At the WC level, Cr3Si-type PtV3 shows a density of states within about 0.2 eV of the Fermi energy of 1.345 states/eV per atom.